| crystal | symmetry | system | theory | remark | result |
|---|---|---|---|---|---|
| Ta2FeBa3O9 | P-3m1 | - | PBEsol | without LO-TO splitting | highest zone-center phonon frequency 778 cm-1 |
| Cr2La2CSi2 | I4/mmm | pressure: 2 GPa | PBEsol | - | density of states within about 0.2 eV of the Fermi level 0.887 states/eV per atom |
| HgSn2Pb3Te6 | C2/m | - | r2SCAN | without LO-TO splitting | highest zone-center phonon frequency 111 cm-1 |
| Ga2NSb | P3m1 | - | HSE06 | - | calculated band gap 0.0 eV |